HSE run on RhLa15Ba8O32 (space group No. 166) finished: net magnetization = 0.0 μ_B/atom
r²SCAN run on RuV2Ge (space group No. 40) (remark: the magnetic order is undecided) finished: net magnetization = 0.0 μ_B/atom
r²SCAN run on Mn2Ga2Sn (space group C2/m) finished: net magnetization = 0.0 μ_B/atom
r²SCAN run on TiGdNaO4 (space group No. 57) finished: net magnetization = 0.0 μ_B/atom
r²SCAN+rVV10 run on AuTlO2 (space group No. 166) finished: net magnetization = 0.0 μ_B/atom
r²SCAN+rVV10 run on SrCsAsTe3 (space group No. 14) finished: net magnetization = 0.0 μ_B/atom
r²SCAN run on Pb3CuLa5 (space group No. 193) finished: net magnetization = 0.2 μ_B/atom
r²SCAN run on WSiO5 (space group No. 15) finished: net magnetization = 0.0 μ_B/atom
r²SCAN run on Y2Ru3Ge5 (space group Ibam) finished: net magnetization = 0.0 μ_B/atom
r²SCANh run on Zn7BeTe8O32 (space group C2) finished: net magnetization = 0.0 μ_B/atom
r²SCAN+rVV10 run on Y2PbTe4 (space group No. 10) finished: net magnetization = 0.0 μ_B/atom
r²SCAN run on Nd3TlTe2 (space group No. 12) (remark: 4f moments left out) finished: net magnetization = 0.0 μ_B/atom
r²SCAN run on AlSc2H2 (space group No. 139) finished: net magnetization = 0.0 μ_B/atom
r²SCAN+rVV10 run on HgSHCl (space group No. 186) finished: net magnetization = 0.0 μ_B/atom
r²SCAN run on Ba3Ti2O7 (space group I4/mmm) finished: net magnetization = 0.0 μ_B/atom
r²SCAN+rVV10 run on AlSrGeH (space group No. 156) finished: net magnetization = 0.0 μ_B/atom